First-principles data

formula & space group & theory & result \\
\hline
AgSi2BO6 & C2/c & r2SCAN+SOC & valence spin splitting 0.00 meV; valence spin splitting coefficient α 0.00 eV Å; conduction spin splitting 0.00 meV; conduction spin splitting coefficient α 0.00 eV Å \\
NiTiZr$_{2}$ & P4mm & DFT (r2SCAN) & mean Bader charge (Zr) 0.34 e; mean Bader charge (Ti) 0.78 e; mean Bader charge (Ni) -1.46 e \\
Li2PbP2O7 & R32 & DFT (r2SCAN) & energy of formation -2.3 eV/atom \\
ScHf2Fe & Cmcm & DFT (r2SCAN) & volume 20 Å³/atom \\
In$_{2}$NiLa & Cmcm & DFT (r2SCAN) & elastic constant (C11) 119 GPa; elastic constant (C12) 59.9 GPa; elastic constant (C13) 77.6 GPa; elastic constant (C22) 79.7 GPa; elastic constant (C23) 47.8 GPa; elastic constant (C33) 110 GPa \\
GaInZnTi & Pmmm & DFT (r2SCAN) & colour CIELAB (L*) 79; colour CIELAB (a*) -2; colour CIELAB (b*) 4; colour CIELAB (C*) 5 \\
Li3Rh2PuS6 & C2/m & DFT (r2SCAN) & mean Bader charge (Li) 0.90 e; mean Bader charge (Rh) 0.59 e; mean Bader charge (Pu) 1.77 e; mean Bader charge (S) -0.94 e \\
La5MgTe8 & I-4 & r2SCAN+rVV10 & energy of formation -1.7 eV/atom \\
IrScSb & Pnma & DFT (r2SCAN) & mean interband ε2 from 800 to 2500 nm 24 \\
C11H9NO2Se & P-1 & r2SCAN+rVV10 & nearest neighbours (C–H) 1.08 Å; nearest neighbours (C–N) 1.32 Å; nearest neighbours (C–C) 1.38 Å; nearest neighbours (O–Se) 1.62 Å \\
potassium pentaselenide & P2$_{1}$2$_{1}$2$_{1}$ & r2SCAN+rVV10 & electrons per atom (filled shells, K 3p) 6.0; band centre from the valence band top (filled shells, K 3p) -13.61 eV; electrons per atom (filled shells, Se 4p) 4.4; band centre from the valence band top (filled shells, Se 4p) -2.67 eV \\
LiNaCsAs & P2$_{1}$/m & hybrid DFT (HSE06) & calculated least direct gap 1.09 eV; calculated band gap with spin-orbit coupling 1.08 eV \\